Computed values

monoclinic Tl2Sn2S3 (space group C2/m) by r2SCAN => formation energy -0.47 eV per atom
tetragonal Hf2WCu (space group P4/mmm) by r2SCAN => formation energy -0.03 eV per atom
hexagonal Zr3RhCu2Al3 (space group P-62m) by rMS-RPBEl => formation energy -0.63 eV per atom
SrMgAgAl2 (space group Imm2) by PBEsol => formation energy -0.23 eV per atom
cubic RbCs2As (space group Fm-3m) by PBEsol => formation energy -0.23 eV per atom
orthorhombic Ba2SiS4 (space group Ama2) by r²SCAN-L => formation energy -1.78 eV per atom
tetragonal SrZrSb (space group I4/mmm) by r2SCAN => formation energy -0.83 eV per atom
rhombohedral SrCa3Ag6In2 (space group R3m) by optB88-vdW => formation energy -0.35 eV per atom
Hg2SnGeAs2P2 (space group C2) by PBEsol => formation energy 0.02 eV per atom
tetragonal Sr2ZnSe2F2 (space group P-4m2) by PBEsol => formation energy -2.46 eV per atom
hexagonal Cd3SeTe2 (space group P6_3mc) by r2SCAN => formation energy -0.61 eV per atom
cubic AgGeSb (space group P2_13) by r2SCAN => formation energy 0.31 eV per atom
triclinic Ca2As2O7 (space group P-1) by PBEsol => formation energy -2.15 eV per atom
MoPd3 (space group I4/mmm) by HSE06 => formation energy -0.06 eV per atom
rhombohedral Sr2MgN6C6O6 (space group R-3) by HSE06 => formation energy -1.25 eV per atom
tetragonal Sr2SeH2 (space group I4/mmm) by AM05 => formation energy -1.08 eV per atom